DFT results

## orthorhombic ZrVN$_{2}$ (Pmmn, no. 59)
PBE results
density of electronic states g(E) within roughly 0.2 eV on either side of the Fermi level: 0.523 states/eV per atom

## tetragonal Pt$_{2}$Si (I4/mmm, no. 139), biaxial ε$_{∥}$ = +3.6%, (110) plane
PBEsol results
density of electronic states g(E) within roughly 0.2 eV on either side of the Fermi level: 0.267 states/eV per atom
avg. Fermi velocity v$_{F}$: 10.20 10⁵ m/s
E$_{strain}$: 51.97 meV atom⁻¹
direction-averaged in-plane stress σ$_{ip}$ (positive for tension): 14.19 GPa

## monoclinic Ni$_{3}$Ag$_{3}$Sn$_{2}$ (Pm, no. 6), biaxial ε$_{∥}$ = +2%, (001) plane
LDA results
density of electronic states g(E) within roughly 0.2 eV on either side of the Fermi level: 0.528 states/eV per atom
E$_{strain}$: 8.727 meV atom⁻¹
direction-averaged in-plane stress σ$_{ip}$ (positive for tension): 4.385 GPa

## rhombohedral Mn$_{2}$Ni$_{4}$ZnSi (R$\bar{3}$m, no. 166)
PBEsol results
density of electronic states g(E) within roughly 0.2 eV on either side of the Fermi level: 0.619 states/eV per atom
spin polarisation in the vicinity of the Fermi level: -23.63 %
maximum spin magnetic moment on a single atom: 3.145 μ_B